With PBEsol, we obtain for Si: the Si(001) surface with 3 Cl, 1 P and 1 Si added, structure 78543f an energy change from the start of -1.86 eV.